DFT results

Within ωB97M-V//ωB97X-D3(BJ), the reaction IrF₂(NH₂)(g) + e⁻ → IrF₂(g) + NH₂⁻(g) (remark: not checked against measurements) is found to have a thermochemical threshold energy at 0 K of 1.78 eV.
Within PBE0-D3(BJ)//ωB97X-D3(BJ), the gas-phase dissociative ionization e⁻ + TaF3Cl2 → TaF3Cl + Cl⁺ + 2 e⁻ (remark: not checked against measurements) is found to have a thermochemical threshold energy at 0 K of 17.12 eV.
the gas-phase ion-pair dissociation e⁻ + GeI₄ → GeI₃⁺ + I⁻ + e⁻ was studied in PBE0-D3(BJ)//ωB97X-D3(BJ) (remark: not checked against measurements), where its thermochemical threshold energy at 0 K equals 6.94 eV.
the gas-phase dissociative ionization e⁻ + Mo(O)HCl → MoHCl⁺ (rearranged) + O + 2 e⁻ was studied in ωB97M-V//ωB97X-D3(BJ) (remark: not checked against measurements), where its thermochemical threshold energy at 0 K equals 14.57 eV.
Within PBE0-D3(BJ)//ωB97X-D3(BJ), the gas-phase dissociative electron attachment e⁻ + Mo(CO)3(PH3) → Mo(CO)2(PH3)⁻ + CO (remark: not checked against measurements) is found to have a thermochemical threshold energy at 0 K of 1.10 eV.
Within B2GP-PLYP-D3(BJ)//ωB97X-D3(BJ), the reaction SnH₂(NH₂)₂(g) + e⁻ → SnH(NH₂)₂⁺(g) + H(g) + 2e⁻ (remark: not checked against measurements) is found to have a thermochemical threshold energy at 0 K of 9.56 eV.
Within r2SCAN-D4//ωB97X-D3(BJ), electron-impact dissociative attachment of AlClI gas forming AlI and Cl⁻ (remark: not checked against measurements) is found to have a thermochemical threshold energy at 0 K of -0.17 eV.
the reaction RhOBr₂(g) + e⁻ → RhBr₂⁺(g) + O(g) + 2e⁻ was studied in ωB97M-V//ωB97X-D3(BJ) (remark: not checked against measurements; unsure, as CCSD(T) disagrees; a ground state's spin is unsure), where its thermochemical threshold energy at 0 K equals 12.91 eV.
Within PBE0-D3(BJ)//ωB97X-D3(BJ), the gas-phase ion-pair formation e⁻ + HfEtCl2 → HfEtCl⁺ (rearranged) + Cl⁻ + e⁻ (remark: not checked against measurements) is found to have a thermochemical threshold energy at 0 K of 8.21 eV.
the gas-phase ion-pair formation e⁻ + Mg(tBu)Cl → Mg(tBu)⁺ + Cl⁻ + e⁻ was studied in CCSD(T)//ωB97X-D3(BJ) (remark: not checked against measurements), where its thermochemical threshold energy at 0 K equals 7.46 eV.
Within CCSD(T)//ωB97X-D3(BJ), electron-impact dissociative attachment of MoCl₂Br₃ gas forming MoCl₂Br₂ and Br⁻ (remark: not checked against measurements; some of this molecule's thresholds have a large triples correction) is found to have a thermochemical threshold energy at 0 K of -2.00 eV.
the gas-phase dissociative ionization e⁻ + InCl2(OtBu) → InCl(OtBu)⁺ + Cl + 2 e⁻ was studied in PBE0-D3(BJ)//ωB97X-D3(BJ) (remark: not checked against measurements), where its thermochemical threshold energy at 0 K equals 11.04 eV.